Calculated properties

According to the study of a defect (r2SCAN, against HSE06's band edges), interstitial hydrogen in orthorhombic actinium zirconium selenide Ac2ZrSe5 (Pnma) has an energy of formation of the defect with the Fermi energy at the gap centre, in the growth limit that favours it of 1.57 eV and a formation energy of interstitial H⁺ with the Fermi level at the valence band maximum of 0.71 eV.
At the RPBE level, tetragonal rhenium gallium silicide ReGaSi(001) (P4/nmm) shows a RPBE-calculated carbon adsorption energy ΔE_C* of 2.66 eV, a RPBE-calculated oxygen adsorption energy ΔE_O* of 0.47 eV and a difference in energy of adsorption (C minus O) at the GGA-RPBE level of 2.18 eV.
At the RPBE level, the (110) surface of Th2GaAs (P4/mmm) shows a RPBE-calculated nitrogen adsorption energy ΔE_N* of -1.00 eV.
According to r2SCAN+rVV10, the (331) surface of YO (Fm-3m) has a specific surface energy of 1.14 J m⁻².